HgZn₄SeTe₄ in Cm, no. 8, +1.5% biaxial (001) strain at constant perpendicular cell length by HSE06 => mean distance to the nearest neighbour 2.633 Å, shortest distance from Te to its first shell of neighbours 2.674 Å, longest distance from Te to its first shell of neighbours 2.848 Å
GeS₂ in P4₂/nmc, no. 137, [100], [001] shear strain component = +2.4% by r2SCAN+D3(BJ) => mean distance to the nearest neighbour 2.232 Å, shortest distance from S to its first shell of neighbours 2.232 Å, longest distance from S to its first shell of neighbours 2.234 Å
MgZnGe₂As₄ in I4̄, no. 82, at the lattice parameters of MgZnSi₂As₄ by r2SCAN => mean distance to the nearest neighbour 2.421 Å, mean distance from the Ge site to its 4 nearest neighbours 2.405 Å
MgCu₂GeSeTe₃ in Cm, no. 8, at the lattice parameters of MgCu₂SiSeTe₃ by r2SCAN => mean distance to the nearest neighbour 2.482 Å, mean distance from the Ge site to its 4 nearest neighbours 2.561 Å
La₂YO₃ in P3̄m1, no. 164, +2.4% biaxial (0001) strain at constant perpendicular cell length by r2SCAN => mean distance to the nearest neighbour 2.474 Å, shortest distance from O to its first shell of neighbours 2.384 Å, longest distance from O to its first shell of neighbours 2.753 Å
Sr₂PdPtPb₆ in Amm2, no. 38, at the lattice parameters of Sr₂PdPtSn₆ by r2SCAN => mean distance to the nearest neighbour 2.811 Å, mean distance from the Pb site to its first shell of neighbours 2.661 Å
AuS₂Cl in C222₁, no. 20, at the lattice parameters of AuS₂Br by HSE06+D3 => mean distance to the nearest neighbour 2.166 Å, mean distance from the Cl site to its 2 nearest neighbours 2.490 Å
MnGe in P6/mmm, on the lattice of MnSn by r2SCAN => mean distance to the nearest neighbour 2.710 Å, mean distance from the Ge site to its 6 nearest neighbours 2.730 Å